At the r²SCAN+rVV10 level, the (001) surface of BiInTe (space group Pnma) shows a γ_surf of 0.2 J/m^2. At the G0W0@r²SCAN level, Sr2MgSbO6 (space group Fm-3m, cubic) shows a band narrowing at EF from r2SCAN to G0W0 of 9 %, an occupied bandwidth from G₀W₀ on top of r²SCAN of 5.98 eV and a quasiparticle renormalization factor Z at EF from G₀W₀ on top of r²SCAN of 0.46.